| Crystal | Symmetry | Functional | Energy of formation [eV per atom] |
|---|---|---|---|
| CaFeCoO4 | Pmmn | PBE+U | -2.1 |
| Al2PAs | #25 | GGA-PBEsol | -0.5 |